Calculated properties

r2SCAN+U gives TiV2O4 (Imma, #74) a B0 of 126 GPa. r2SCAN gives YZnAsO (P4/nmm, #129) a B0 of 83 GPa. r2SCAN gives CoSnSi (F-43m, #216) a B0 of 139 GPa. r2SCAN gives Lu4Hf3O12 (P-1, #2) a B0 of 182 GPa. r2SCAN predicts that Zr2AsTe (R3m) has a B0 of 103 GPa. r2SCAN+rVV10 predicts that La5As4Br (I4/m, #87) has a B0 of 68 GPa. PBEsol gives Ho2Re2C3 (C2/m, #12) a B0 of 192 GPa. r2SCAN gives GdYCo4B4 (P4/mmm, #123) a B0 of 153 GPa. r2SCAN gives cubic EuF2 a B0 of 77 GPa. As measured, it has a bulk modulus of 64.4 GPa (fluorite, single crystal, 300 K, adiabatic, from single-crystal constants, ultrasonic pulse). r2SCAN+rVV10 gives HfZr2Sb4 (I-42d) a B0 of 98 GPa. r2SCAN predicts that Sc3SnB (Pm-3m, #221) has a B0 of 88 GPa. r2SCAN+U predicts that NaCaMnO4 (Cmcm, #63) has a B0 of 80 GPa. r2SCAN+rVV10 gives Hg5Pb (Pmmn, #59) a B0 of 40 GPa. r2SCAN gives CrV2S4 (C2/m, #12) a B0 of 84 GPa. PBEsol gives InNb3N4 (Pm-3m, #221) a B0 of 276 GPa. r2SCAN+U+rVV10 gives CsBiMnCl6 (P312, #149) a B0 of 17 GPa. r2SCAN gives Ti4TaOs (C2/m, #12) a B0 of 164 GPa. r2SCAN+rVV10 gives BaLaCuSe3 (Pnma, #62) a B0 of 46 GPa. r2SCAN predicts that Pr3TiSb5 (P63/mcm, #193) has a B0 of 65 GPa. r2SCAN gives Gd2MgNi2 (P4/mbm, #127) a B0 of 70 GPa. r2SCAN gives Li2CoGa8 (P4/mmm, #123) a B0 of 70 GPa. r2SCAN predicts that HgBe3Te4 (P-43m, #215) has a B0 of 54 GPa. r2SCAN+rVV10 gives K6MgO4 (P63mc) a B0 of 42 GPa. r2SCAN predicts that PtAlO4 (Cmmm) has a B0 of 238 GPa. r2SCAN gives AgIn5Se8 (P-42m, #111) a B0 of 30 GPa. r2SCAN gives Ho2Ga3Si (Pmm2, #25) a B0 of 92 GPa. r2SCAN+U gives Ho3WO7 (C2221, #20) a B0 of 157 GPa. r2SCAN gives Cu4GeS4 (P21/c, #14) a B0 of 76 GPa. PBEsol predicts that Ac3Bi2Te (Immm, #71) has a B0 of 52 GPa. r2SCAN+rVV10 predicts that CaNb3O6 (Immm, #71) has a B0 of 191 GPa. r2SCAN predicts that SrAg (Pnma, #62) has a B0 of 30 GPa. r2SCAN gives RhIrB (Pnma, #62) a B0 of 278 GPa.